Calculated properties

According to rev-vdW-DF2, the reaction Co(Me-amd)2* → Co(Me-amd)* + Me-amd* on Co/Si-terminated CoSi2(110) (Me-amd: N,N'-dimethylacetamidinate) (remark: DFT didn't follow the whole path) has a Co-N distance in the transition state (breaking bond) of 1.96 Å, a magnitude of the transition state's imaginary frequency (rigid slab) of 85 cm-1, a net Bader charge on the adsorbate in the transition state of -1.80 e and a zero-point correction to the forward barrier of -0.01 eV.